Task: estimate the DD-r²SCANH with spin-orbit coupling result for CuGa$_{2}$Se$_{3}$Cl [Cm].
Answer: DD-r²SCANH E$_{g}$(min. direct) − E$_{g}$(fundamental) 0.00 eV

Q: What does DD-r²SCANH with spin-orbit coupling give for Ba2SbH [P4/nmm]?
A: The DD-r²SCANH E$_{g}$(min. direct) − E$_{g}$(fundamental) is 0.00 eV.

Q: What does DD-r²SCANH give for NaNO$_{3}$ [Ccc2]?
A: The DD-r²SCANH E$_{g}$(min. direct) − E$_{g}$(fundamental) is 0.00 eV.

Q: What does DD-r²SCANH give for NaSCN [Pnma]?
A: The DD-r²SCANH E$_{g}$(min. direct) − E$_{g}$(fundamental) is 0.00 eV.

Task: estimate the DD-r²SCANH with spin-orbit coupling result for Bi$_{2}$O$_{2}$S [Pnma].
Answer: DD-r²SCANH E$_{g}$(min. direct) − E$_{g}$(fundamental) 0.43 eV

Q: What does DD-r²SCANH with spin-orbit coupling give for Li3AuC4 [R-3m]?
A: The DD-r²SCANH E$_{g}$(min. direct) − E$_{g}$(fundamental) is 0.14 eV.

Task: estimate the DD-r²SCANH with spin-orbit coupling result for Sr$_{3}$Lu$_{8}$O$_{15}$ [Cm].
Answer: DD-r²SCANH E$_{g}$(min. direct) − E$_{g}$(fundamental) 0.09 eV

Task: estimate the DD-r²SCANH with spin-orbit coupling result for LuAsO$_{3}$ [R$\bar{3}$].
Answer: DD-r²SCANH E$_{g}$(min. direct) − E$_{g}$(fundamental) 0.53 eV

Q: What does DD-r²SCANH with spin-orbit coupling give for LiTl$_{2}$ScCl$_{6}$ [Fm$\bar{3}$m]?
A: The DD-r²SCANH E$_{g}$(min. direct) − E$_{g}$(fundamental) is 0.00 eV.

Q: What does DD-r²SCANH with spin-orbit coupling give for NaLuW$_{2}$O$_{8}$ [P2]?
A: The DD-r²SCANH E$_{g}$(min. direct) − E$_{g}$(fundamental) is 0.20 eV.

Q: What does DD-r²SCANH with spin-orbit coupling give for BiB$_{3}$O$_{6}$ [R3]?
A: The DD-r²SCANH E$_{g}$(min. direct) − E$_{g}$(fundamental) is 0.25 eV.

Q: What does DD-r²SCANH with spin-orbit coupling give for Ag2HgSnS4 [I-4]?
A: The DD-r²SCANH E$_{g}$(min. direct) − E$_{g}$(fundamental) is 0.00 eV.

Q: What does DD-r²SCANH give for Mg$_{2}$SiO$_{4}$ [Fd$\bar{3}$m]?
A: The DD-r²SCANH E$_{g}$(min. direct) − E$_{g}$(fundamental) is 0.02 eV.

Q: What does DD-r²SCANH with spin-orbit coupling give for SrScAlO$_{4}$ [Pnma]?
A: The DD-r²SCANH E$_{g}$(min. direct) − E$_{g}$(fundamental) is 0.00 eV.

Task: estimate the DD-r²SCANH with spin-orbit coupling result for Rb2PbCl6 [Fm-3m].
Answer: DD-r²SCANH E$_{g}$(min. direct) − E$_{g}$(fundamental) 0.00 eV

Q: What does DD-r²SCANH with spin-orbit coupling give for MgGeO$_{3}$ ilmenite?
A: The DD-r²SCANH E$_{g}$(min. direct) − E$_{g}$(fundamental) is 0.12 eV.

Task: estimate the DD-r²SCANH with spin-orbit coupling result for elpasolite Cs2NaLaBr6 [Fm-3m].
Answer: DD-r²SCANH E$_{g}$(min. direct) − E$_{g}$(fundamental) 0.00 eV

Task: estimate the DD-r²SCANH with spin-orbit coupling result for HgRe$_{2}$O$_{8}$ [P$\bar{3}$].
Answer: DD-r²SCANH E$_{g}$(min. direct) − E$_{g}$(fundamental) 0.13 eV

Task: estimate the DD-r²SCANH with spin-orbit coupling result for LiSbO2 [C2/c].
Answer: DD-r²SCANH E$_{g}$(min. direct) − E$_{g}$(fundamental) 0.31 eV

Task: estimate the DD-r²SCANH with spin-orbit coupling result for CuGaSnSe$_{4}$ [I$\bar{4}$].
Answer: DD-r²SCANH E$_{g}$(min. direct) − E$_{g}$(fundamental) 0.00 eV

Task: estimate the DD-r²SCANH with spin-orbit coupling result for Rb$_{2}$RaSiS$_{4}$ [I$\bar{4}$2m].
Answer: DD-r²SCANH E$_{g}$(min. direct) − E$_{g}$(fundamental) 0.12 eV

Q: What does DD-r²SCANH with spin-orbit coupling give for Na$_{2}$CaSbH [P4/mmm]?
A: The DD-r²SCANH E$_{g}$(min. direct) − E$_{g}$(fundamental) is 0.88 eV.

Task: estimate the DD-r²SCANH with spin-orbit coupling result for CsLi$_{3}$Cl$_{4}$ [I$\bar{4}$m2].
Answer: DD-r²SCANH E$_{g}$(min. direct) − E$_{g}$(fundamental) 0.00 eV

Task: estimate the DD-r²SCANH with spin-orbit coupling result for Bi$_{2}$SeSF$_{2}$ [P4/nmm].
Answer: DD-r²SCANH E$_{g}$(min. direct) − E$_{g}$(fundamental) 0.12 eV